{"compound": "Ag4 Sc1 Sn1", "space_group": "#216", "method": "DFT (r2SCAN)", "density [g/cc]": 8.403, "average nearest-neighbour interatomic distance [Å]": 2.901, "unit-cell edge length a [Å]": 7.777, "average Ag-site bond length (6 nearest neighbors) [Å]": 2.750}
{"compound": "Cr1 Hf1 N2 W2", "space_group": "#99", "method": "DFT (r2SCAN)", "near-Fermi-level density of states (DOS, window half-width ≈ 0.2 eV) [states/eV per atom]": 0.345}
{"compound": "Co1 Cu1 Sr1 Zn1", "space_group": "#160", "method": "optB88-vdW", "calculated bandgap [eV]": 0.00}
{"compound": "Ge1 Mg2 N4 Si1", "space_group": "#121", "method": "PET-OMat-S (machine-learned potential)", "enthalpy of formation [eV/atom]": -0.82}
{"compound": "Al2 Ga5 N5 Sb2", "space_group": "#160", "method": "MACE-MPA-0 (machine-learned potential)", "G_VRH [GPa]": 23.36, "VRH Young's modulus [GPa]": 63.52, "elastic tensor component C11 [GPa]": 163.4, "elastic tensor component C12 [GPa]": 69.00, "elastic tensor component C13 [GPa]": 31.44, "elastic tensor component C33 [GPa]": 111.7}
{"compound": "SbTeSe4", "space_group": "C2/c", "method": "OFR2", "near-Fermi-level density of states (DOS, window half-width ≈ 0.4 eV) [states/eV per atom]": 0.369}
{"compound": "Bi2 O7 Zn2", "space_group": "#12", "method": "PET-OMAD-S (machine-learned potential)", "minimum optical phonon frequency ω_min at the Γ point (imaginary modes negative) [cm-1]": -120.0}
{"compound": "As1 Bi1 Hf2", "space_group": "#166", "method": "SCAN+rVV10", "enthalpy of formation [eV/atom]": -0.60}